First-principles data

Compound; Theory; Remark; Barrier to pass through the sheet from its deepest site [eV]
Ta single atom on free-standing 1H-phase MoS2 monolayer with one Nb dopant occupying one Mo site; RPBE on r2SCAN+rVV10 geometries; "not checked against measurements; assumes that the spin changes freely; a lower state that displaces an atom of the sheet isn't counted"; 2.46
Rh single atom on defective free-standing 1H-MoSe2 monolayer with one missing Mo atom; RPBE on r2SCAN+rVV10 geometries; "not checked against measurements; leaving the opening costs more"; 3.78
Li single atom on defective free-standing 1H-WSe2 monolayer with one missing W atom; RPBE on r2SCAN+rVV10 geometries; "not checked against measurements; leaving the opening costs more"; 0.99
one Cr atom on free-standing monolayer h-BN with a 21.8° tilt boundary of pentagons and heptagons, with N-N bonds; rev-vdW-DF2 on r2SCAN+rVV10 geometries; not checked against measurements; 2.68
lone Pd adatom on a suspended 1H-MoS2 sheet, one layer thick, with a 21.8° tilt boundary of pentagons and heptagons with S-S bonds; HSE06+rVV10 on r2SCAN+rVV10 geometries; "not checked against measurements; assumes that the spin changes freely; leaving the opening costs more"; 1.44